Calculated properties

DFT-PBEsol gives Mg4Ag5PdSn2 (Cm) (remark: doubtful: the reference from which the result counts may be unsound) an energy of mixing from Mg2Pd3Sn and Mg2Ag3Sn in the P-3m1 structure of -11.34 meV/atom.
BEEF-vdW gives SnPd2AgMg2 (No. 12) (remark: doubtful: it includes the strain energy of another functional's geometry) an energy of mixing from Mg2Pd3Sn and Mg2Ag3Sn in the P-3m1 structure of -5.366 meV/atom.